DFT results

crystal, symmetry, case, theory, result
monoclinic Ag4Fe2Sn2Se7S, Pm, pressurized to 2 GPa, DFT-PBEsol, D(E) averaged from about 0.4 eV below to about 0.4 eV above EF 0.375 states/eV per atom; maximum site-projected spin moment 2.998 μB
monoclinic NbVTi4Si2C8, Pm, -, DFT-PBEsol, D(E) averaged from about 0.4 eV below to about 0.4 eV above EF 0.364 states/eV per atom